compound; symmetry; system; functional; valence band maximum below the vacuum level [eV]
zinc indium tin nitride (ZnIn2SnN4); I-42m, No. 121; (102) slab; r²SCAN; 5.15
Bi2TeO6(131) surface; Cmce, No. 64; -; r²SCAN; 6.81
InTeS(110) surface; P21/c, No. 14; -; r2SCAN+rVV10; 5.05
HfSn2O4; P42/mbc; (110) surface; r2SCAN+rVV10; 4.71
double perovskite NbAlSr2O6(311) surface; -; -; r2SCAN+rVV10; 5.16
strontium zinc bromide (SrZnBr4); I41/a, No. 88; (103) slab; r²SCAN; 7.39
Bi2Te2Se(0001) surface; R-3m, No. 166; -; r2SCAN+rVV10; 5.43
Mg2GeO4(11-21) surface; P-3m1, No. 164; -; r²SCAN; 6.37
thallium zinc tin telluride (Tl2ZnSnTe4); I-42m, No. 121; (110) slab; r2SCAN+rVV10; 4.53
indium aluminum phosphide (In2AlP3); I-4m2, No. 119; (116) slab; r²SCAN; 5.62
ZnB2C8N8(0001) surface; P-3m1, No. 164; -; r2SCAN+rVV10; 10.08
β-GeSe2(001) surface; -; -; r2SCAN+rVV10; 6.04
magnesium zinc sulfide (MgZnS2); Pna21, No. 33; (110) slab; r2SCAN+rVV10; 6.74
cesium copper zirconium selenide (CsCuZrSe3); Cmcm, No. 63; (010) slab; r²SCAN; 1.57
Bi6IrO12; R-3; (11-20) surface; GGA-PBEsol; 4.30
barium magnesium fluoride (BaMg2F6); Pnma, No. 62; (201) slab; r²SCAN; 7.57
2H-CuAlO2; P63/mmc; (10-10) surface; r²SCAN; 4.82
barium zinc chloride (BaZnCl4); Pbcn, No. 60; (101) slab; r2SCAN+rVV10; 7.57
In2CdSiAs4(102) surface; I-42m, No. 121; -; r2SCAN+rVV10; 5.20
sodium calcium ruthenium oxide (NaCa3RuO6); R-3c, No. 167; (11-20) slab; r²SCAN; 3.88
PbSb2Te4(0001) surface; R-3m, No. 166; -; r2SCAN+rVV10; 5.28
actinium manganese oxide (Ac2MnO5); Pnma, No. 62; (001) slab; r²SCAN; 3.58
calcium iridium fluoride (CaIrF6); R-3, No. 148; (01-12) slab; r²SCAN; 6.96
perovskite HfSrS3(100) surface; Pnma, No. 62; -; r2SCAN+rVV10; 6.35